r²SCAN+rVV10 predicts that the (1 1 0) face of cubic SnLu₃C in No. 221 has an E_surf of 1.71 J m⁻². r²SCAN+rVV10 predicts that the (101̄3) face of trigonal CdCaSeS in No. 156 has an E_surf of 0.57 J m⁻². r2SCAN gives the (001) surface of Cr3AlB4 in Pmmm an E_surf of 2.30 J m⁻². r²SCAN+rVV10 gives the (1 1 1) face of Zr₂La₂O₇ pyrochlore (remark: may be polar) an E_surf of 1.68 J m⁻².